We ran r2SCAN on Co at the Σ13 (431)[-111] symmetric tilt grain boundary in fcc Cu (one solute atom per 0.98 nm²) (remark: not checked against measurements) and found that its E_seg^FS (substitutional site in bulk Cu → as-cleaved surface site, negative = bound) is 0.18 eV.